* Rb2PaF7 in C2/c: r2SCAN shifted to the HSE06 gap n(0) 1.55, optical dielectric constant 2.41, n(589 nm) 1.56, double refraction at long wavelengths 0.037, birefringence at 589 nm 0.039, Abbe value 58
* GdPaO4 in R-3m: r2SCAN shifted to the HSE06 gap n(0) 2.14, optical dielectric constant 4.59, n(589 nm) 2.19, double refraction at long wavelengths 0.062, birefringence at 589 nm 0.064, Abbe value 35
* C16H20CoMo6N6O22 in P-1: r2SCAN+rVV10 shifted to the HSE06 gap n(0) 1.98, optical dielectric constant 3.92, n(589 nm) 2.04, double refraction at long wavelengths 0.273, birefringence at 589 nm 0.317, Abbe value 19
* Tm(NO3)3 in P21/c: r2SCAN+rVV10 shifted to the HSE06 gap n(0) 1.70, optical dielectric constant 2.90, n(589 nm) 1.73, double refraction at long wavelengths 0.126, birefringence at 589 nm 0.135, Abbe value 39
* C16H14CuN8 in P21/c: r2SCAN+rVV10 shifted to the HSE06 gap n(0) 1.85, optical dielectric constant 3.43, n(589 nm) 1.90, double refraction at long wavelengths 0.246, birefringence at 589 nm 0.280, Abbe value 22
* Tl3(B12H12)Cl in R-3m: r2SCAN shifted to the HSE06 gap n(0) 2.02, optical dielectric constant 4.06, n(589 nm) 2.07, double refraction at long wavelengths 0.011, birefringence at 589 nm 0.012, Abbe value 27
* Na3Cd3ReO8 in R-3m: r2SCAN shifted to the HSE06 gap n(0) 2.16, optical dielectric constant 4.67, n(589 nm) 2.34, double refraction at long wavelengths 0.282, birefringence at 589 nm 0.409, Abbe value 7.0
* Na4CrTi3S8 in R3m: r2SCAN shifted to the HSE06 gap n(0) 2.76, optical dielectric constant 7.64, n(589 nm) 3.16, double refraction at long wavelengths 0.637, birefringence at 589 nm 1.179, E_onset (direct absorption, α = 1/μm) 1.64 eV
* Ho3CuSnS7 in P63: r2SCAN shifted to the HSE06 gap n(0) 2.60, optical dielectric constant 6.78, n(589 nm) 2.78, double refraction at long wavelengths 0.012, birefringence at 589 nm 0.026, E_onset (direct absorption, α = 1/μm) 2.75 eV
* LiPbPuO5 in C2/c: r2SCAN shifted to the HSE06 gap n(0) 2.23, optical dielectric constant 4.98, n(589 nm) 2.37, double refraction at long wavelengths 0.171, birefringence at 589 nm 0.159, Abbe value 10
* Ba3GaN3 in P63/m: r2SCAN shifted to the HSE06 gap n(0) 2.55, optical dielectric constant 6.51, n(589 nm) 2.97, double refraction at long wavelengths 0.497, birefringence at 589 nm 0.846, E_onset (direct absorption, α = 1/μm) 1.61 eV
* C13H13OP in Pc: r2SCAN+rVV10 shifted to the HSE06 gap n(0) 1.79, optical dielectric constant 3.20, n(589 nm) 1.83, double refraction at long wavelengths 0.301, birefringence at 589 nm 0.340, Abbe value 24
* SrMn(SeO4)2 in R-3: r2SCAN+U shifted to the HSE06 gap n(0) 1.79, optical dielectric constant 3.22, n(589 nm) 1.82, double refraction at long wavelengths 0.038, birefringence at 589 nm 0.041, Abbe value 45
* KBa2Ga2F11 in I4/mmm: r2SCAN shifted to the HSE06 gap n(0) 1.45, optical dielectric constant 2.09, n(589 nm) 1.45, double refraction at long wavelengths 0.004, birefringence at 589 nm 0.004, Abbe value 99
* C19H15OP in P-1: r2SCAN+rVV10 shifted to the HSE06 gap n(0) 1.86, optical dielectric constant 3.45, n(589 nm) 1.93, double refraction at long wavelengths 0.180, birefringence at 589 nm 0.212, Abbe value 15
* SrZn2As2 in Pnma: r2SCAN shifted to the HSE06 gap n(0) 3.39, optical dielectric constant 11.5, n(589 nm) 4.13, double refraction at long wavelengths 0.138, birefringence at 589 nm 0.747, E_onset (direct absorption, α = 1/μm) 1.55 eV